Formula, Space group, System, Functional, Remark, Result
KCaCoH6, "F-43m, #216", -, DFT-LDA, -, theoretical band-gap energy 1.73 eV
YGaH6, "R-3m, #166", -, DFT (PBEsol), -, formation energy per atom -0.05 eV atom⁻¹
Ag7Sn, "Fm-3m, #225", biaxially strained by +1.5% in the (111) plane, SevenNet-0 (machine-learned potential), -, V/N 19.0 A^3/atom
InGa6As5Sb2, Imm2, at 3 GPa, DFT (PBEsol), without LO-TO splitting, ω_max(Γ) 271 cm-1